formula	symmetry	system	functional	remark	result
NiCuAl2	Fm-3m	(110) surface, 6.2 Å film	vdW-DF2	-	DOS within ~0.2 eV of EF 0.390 states/eV per atom
CoPtNi2Al4(110)	P4mm, no. 99	6.1 Å thick	HSE06	doubtful	electron work function 4.9 eV
Rb2H2Te(010)	C2/c, no. 15	11.8 Å thick	HSE06	-	calculated E_gap 2.9 eV
tetragonal Cs2AgF4(100)	-	11.1 Å thick	r2SCAN+SOC	-	electron work function 5.0 eV
Hf2PtSe3Te3	Cm, no. 8	two-dimensional structure, 1-layer	HSE12s	doubtful: this k-mesh is coarse for a metal	ionisation energy 5.2 eV
MnFe3Te4	P-43m	-	MACE-MPA-0 (machine-learned potential)	not the ground state	E_f 0.1 eV/atom
LiBaP	P-6m2	(11-20) surface, 8.7 Å film	HISS	-	calculated E_gap 1.3 eV
TaNb2WC3	R3m	neutral W-on-Ta antisite, 28-atom cell, from the pure elements	MS1	doubtful: it includes the strain energy of another functional's geometry	E_form 0.8 eV